Calculated properties

We ran r²SCAN on a Zn atom (bonded to 6 O; to 5 O without the defect; 3.22 Å from the defect) at an O vacancy holding one H (charge +1; as H on metal; the missing O was bonded to 1 In, 1 Ga and 2 Zn; nearest metals Ga at 1.9 Å, Zn at 2.3 Å, Zn at 2.4 Å, In at 2.5 Å and Zn at 3.2 Å) in InGaZnO4 in the amorphous state (remark: not checked against measurements; a learned potential made the glass; without the cell's charged background, about 0.2 eV higher per unit of positive charge; with the core hole its sign may differ) and found that its initial-state chemical shift of the Zn 1s binding energy from its mean in the defect-free film is -0.68 eV and its initial-state ΔBE(Zn 1s) vs. the same atom without the defect is -0.14 eV.